First-principles data

Crystal & Space group & System & Functional & Remark & Result \\
\hline
PtZr₂S₃Se₃ & P3m1 & - & HSE06+D3(BJ) & - & formation energy -1.29 eV/atom \\
IrRhCuSi & F-43m & - & DFT (LDA) & - & formation energy -0.48 eV/atom \\
ordered In₀.₇₅Al₀.₂₅P₀.₇₅Sb₀.₂₅ & Pmm2 & - & vdW-DF2 & - & lowest optical phonon at the zone centre (negative if imaginary) 55.06 cm⁻¹ \\
NbRh2Al3 & P4/mmm & +1% biaxial strain in the (001) plane & DFT-PBEsol & without LO-TO splitting & highest zone-center phonon 392 cm-1 \\